β-Si3N4(0001) with 6.0 NH2/nm² and 6.0 NH/nm², band of the N-H stretch of hydrogen-bonded NH2 bonded to two Si (the higher in wavenumber of 2 such; one mode per cell) at the reacting site before the step N-MoF5* + NH3 → N-MoF4(NH2)* + HF (earlier: MoF6 binds at N-H and loses F as HF; one surface proton had also moved), slab model with a cell area of 1.5 nm² | rev-vdW-DF2 (remark: not checked against measurements) | IR band intensity per simulation cell (electric field along the surface normal) 140 km/mol
α-cristobalite SiO2(101) slab bearing 4.9 single silanols (≡Si-OH) per square nanometer of surface, band of the rock of CH3 bonded to N (mixed with the antisymmetric deformation of CH3 bonded to N; the highest in wavenumber of 3 such; 2 modes per cell) at the reacting site after the step O-H* + HfCp(NMe2)3 → O-Hf(C5H5)(NMe2)2* + HNMe2, slab model with a cell area of 1.6 nm² | rev-vdW-DF2 (remark: not checked against measurements; the product may have lower forms) | IR band intensity per simulation cell (electric field along the surface normal) 3.0 km/mol
2×1-reconstructed (100) face of silicon with one hydrogen atom chemisorbed on every dimer atom, band of the rock of CH3 bonded to C (mixed with the C-C stretch of CH2 bonded to C and Si; wag of CH2 bonded to C and Si; the highest in wavenumber of 3 such; one mode per cell) at the reacting site after the step Si-H* + Si(nPr)Cl3 → Si-Si(nPr)Cl2* + HCl, slab model with a cell area of 1.2 nm² | PBEsol (remark: not checked against measurements; the product may have lower forms; rough, from few k-points) | in-plane IR intensity per cell (x + y) 32 km/mol
hydroxylated α-Al2O3(0001) slab bearing 15.3 bridging OH per square nanometer of surface, band of the antisymmetric C-H stretch of CH3 bonded to O (5 modes per cell) at the reacting site after the step O-H* + Hf(OMe)4 → O-Hf(OMe)3* + MeOH, slab model with a cell area of 1.4 nm² | rev-vdW-DF2 (remark: not checked against measurements; the product may have lower forms) | IR band intensity per simulation cell (electric field along the surface normal) 100 km/mol
AlN(10-10) with 1 ML NH2 atop surface Al and 1 ML H atop surface N (one per site), band of the rock of NH2 bonded to Al (3 modes per cell) at the reacting site after the step N-H* + MoO2Cl2 → N-MoO2Cl* + HCl, slab model with a cell area of 0.9 nm² | PBEsol (remark: not checked against measurements; the product may have lower forms; less sure, as it couples to atoms that were held; rough, from few k-points) | in-plane IR intensity per cell (x + y) 280 km/mol
hydroxylated (-111) surface of monoclinic HfO2 with 2.3 terminal OH/nm² and 2.3 bridging OH/nm², band of the bend of OH bonded to two Hf (the highest in wavenumber of 5 such; 2 modes per cell) at the reacting site after the step (O)2HfCl2* + H2O → (O)2HfCl(OH)* + HCl (earlier: HfCl4 binds at O-H and loses Cl as HCl, then the grafted group loses Cl as HCl to another O-H), slab model with a cell area of 1.3 nm² | rev-vdW-DF2 (remark: not checked against measurements; the product may have lower forms) | IR band intensity per simulation cell (electric field along the surface normal) 1.3 km/mol
(2×1)-reconstructed Ge(100) surface with each dimer capped by one OH and one H and all OH on the same side of the row, band of the O-H stretch of OH bonded to Ge (4 modes per cell) at the reacting site before the step O-H* + SiMe3(NMe2) → O-SiMe3* + HNMe2, slab model with a cell area of 1.3 nm² | PBEsol (remark: not checked against measurements; rough, from few k-points) | in-plane IR intensity per cell (x + y) 170 km/mol